{"formula": "monoclinic CoGe", "sg": "C2/m", "case": "(110) top surface, current along [001], single crystal with fully diffuse surfaces", "xc": "r2SCAN + a Boltzmann size-effect model", "remark": "not checked against measurements; its bulk resistivity comes from a calculation that missed its lab check", "line resistivity at 295 K (5 nm CD, aspect ratio 1) [uOhm cm]": 71.3, "line resistivity at 295 K (10 nm CD, aspect ratio 1) [uOhm cm]": 55.5, "line resistivity at 295 K (20 nm CD, aspect ratio 1) [uOhm cm]": 46.4}
{"formula": "Al₃Hf", "sg": "I4/mmm", "case": "freestanding 2.96 nm (101) film, D022 structure, 33 atomic layers, both faces Al-terminated and cut 0.90 Å above the next Al layer, 300 K, current along [1-1-1]", "xc": "PBEsol + non-self-consistent spin-orbit coupling on rescaled r2SCAN geometries", "remark": "not checked against measurements; partly reconstructed from the ideal cut", "width-normalized ballistic conductance at ΔEF = -0.2 eV [G₀/nm]": 17.4, "width-normalized ballistic conductance at ΔEF = -0.1 eV [G₀/nm]": 16.1, "width-normalized ballistic conductance at ΔEF = +0.1 eV [G₀/nm]": 13.6, "width-normalized ballistic conductance at ΔEF = +0.2 eV [G₀/nm]": 12.0}
{"formula": "gas-phase protolysis Cu(dmap)2 + CH3CH(CH3)OH → Cu(CH3CH(CH3)O)(dmap) + Hdmap", "case": "Hdmap: 1-dimethylamino-2-propanol, dmap: 1-dimethylamino-2-propoxide", "xc": "transition-state theory with Eckart tunneling on PW6B95-D3(BJ)//ωB97X-D3(BJ)", "remark": "the same calculation in ωB97M-V missed its lab check on rates; in ωB97M-V at 300 °C it's limited by the products' separation, so only an upper bound; overstated, as the saddle lies below the reactants", "log₁₀ of the rate coefficient in cm³ molecule⁻¹ s⁻¹ at 100 °C in the high-pressure limit": -19.6, "log₁₀ of the rate coefficient in cm³ molecule⁻¹ s⁻¹ at 200 °C in the high-pressure limit": -17.2, "log₁₀ of the rate coefficient in cm³ molecule⁻¹ s⁻¹ at 300 °C in the high-pressure limit": -16.1, "log₁₀ of the rate coefficient in cm³ molecule⁻¹ s⁻¹ at 400 °C in the high-pressure limit": -16.0}
{"formula": "bare Rh(111)", "case": "F atom (in F5W; bonded to W, and to Rh of the surface; one of 2 alike) of the adsorbed product of the step WF6 → WF5* + F*, coverage 1.01 per nm²", "xc": "r2SCAN+rVV10", "remark": "the product may have lower forms", "bond length d(F-W) [Å]": 1.96, "r(F_ads–Rh_surf) [Å]": 2.26, "vertical offset Δz from the highest non-H atom of the pre-adsorption surface [Å]": 2.2}
{"formula": "the reaction Hf(NH2)(Cp)* → HfCp(NH)* + H* on Hf/N-terminated HfN(100)", "xc": "r2SCAN+rVV10//rev-vdW-DF2", "remark": "the same calculation in rev-vdW-DF2 missed its lab check; the barrier may be too low, as DFT didn't follow the whole path", "transition-state energy relative to the adsorbed reactant [eV]": 0.76}
{"formula": "homogeneous gas reaction in which MoBr₄ oxidatively adds HI to afford MoHBr₄I", "xc": "r2SCAN-D4 on a saddle from the learned potential OrbMol-v2", "remark": "not checked against measurements; DFT didn't confirm this saddle", "saddle-point electronic energy on the singlet PES relative to the reactant asymptote [kJ mol⁻¹]": 71.1, "relative electronic energy of the TS, triplet path, referenced to infinitely separated reactants [kJ mol⁻¹]": 118.4}
{"formula": "aqueous reaction of water with the SiO₂ model cluster SiF₃-OSiH₃ that breaks the Si–O bond", "case": "1 further explicit water, in pure water, associative path", "xc": "ωB97M-V/SMD//B3LYP-D4", "remark": "this method missed its lab check; the change with temperature is unreliable", "Gibbs free energy barrier at 80 °C (largest rise from the reactants or any preceding minimum) [kJ mol⁻¹]": 62.4, "log10 k (Eyring, per bond, k in s⁻¹, 80 °C, pure water)": 3.6, "Gibbs free energy barrier at 160 °C (largest rise from the reactants or any preceding minimum) [kJ mol⁻¹]": 75.6, "log10 k (Eyring, per bond, k in s⁻¹, 160 °C, pure water)": 3.8}
{"formula": "Zn-doped, O-deficient tetragonal Hf₀.₅Zr₀.₅O₂ (P42/nmc) with Zn on 3.12% of cation sites and compensating vacancies on 1.56% of O sites", "case": "clamped to the polar phase's (111) plane at +2% biaxial strain, in its own lowest orientation, one quasi-random Zr16Hf15ZnO63 cell", "xc": "r2SCAN+rVV10", "remark": "the tetragonal cell is distorted, and is tetragonal only on average", "average Bader charge per Zn atom [e]": 1.36, "average Bader charge per Hf atom [e]": 2.73, "average Bader charge per Zr atom [e]": 2.69, "average Bader charge per O atom [e]": -1.36}
{"formula": "4H-SiC", "sg": "P6₃mc", "case": "complex formed by a Sc atom occupying a Si lattice site and a vanadium atom occupying a Si lattice site, 4H polytype, charge -1, spin 1/2, on the quasi-cubic site of Si and the quasi-cubic site of Si, about C1 symmetry, nucleus: V with 4 C at 1.88 to 2.00 Å, part of the defect and with the most spin", "xc": "PBEsol on HSE06 geometries", "∫(ρ↑ − ρ↓) dV over the atom's Voronoi cell [electrons]": 0.890}
{"formula": "solid CoGa2(C5H10O2)2(tBu)4 (C5H10O2 has SMILES CC(C)(C[O-])C[O-])", "case": "molecular crystal, space group P-1, 3 formula units per primitive cell, an ordered model of a disordered crystal", "xc": "rev-vdW-DF2", "remark": "this method missed its lab check on differences between like compounds; this functional's sublimation energies depend on the pseudopotentials", "energy of sublimation in the static-lattice approximation [kJ mol⁻¹]": 144.3, "estimated sublimation enthalpy ΔH_sub at 298 K (static ΔE_sub − 2RT) [kJ mol⁻¹]": 139.4, "negative of the intermolecular contribution to the lattice energy (−U_inter) [kJ mol⁻¹]": 153.6, "ΔE_intra (crystal conformation → relaxed gas-phase conformation) [kJ mol⁻¹]": -9.3}
{"formula": "dissociation of adsorbed CH₃CH₂CH₂ into adsorbed CH₃CH₂CH and H on Ir(100)", "xc": "harmonic transition-state theory on r2SCAN+rVV10//rev-vdW-DF2", "remark": "the same calculation in rev-vdW-DF2 missed its lab check on barriers", "decadic logarithm of the forward rate coefficient in s⁻¹ at 200 °C": 13.0, "decadic logarithm of the forward rate coefficient in s⁻¹ at 300 °C": 13.1, "decadic logarithm of the forward rate coefficient in s⁻¹ at 400 °C": 13.1, "log10 of the reverse reaction rate per site in s⁻¹ at unit coverages and 300 °C": 7.1}
{"formula": "wurtzite AlN", "case": "nearest-neighbor C(N)–Ge(Al) pair, charge -1, spin 1/2, about Cs symmetry, nucleus: Al with 4 N at 1.87 to 1.91 Å, 2.95 Å from the atom with the most spin, mean of 2 alike", "xc": "DD-PBE0 on HSE06 geometries", "remark": "this charge is never the stable one", "²⁷Al quadrupolar coupling constant [MHz]": -3.58, "∫(ρ↑ − ρ↓) dV over the atom's Voronoi cell [electrons]": 0.032}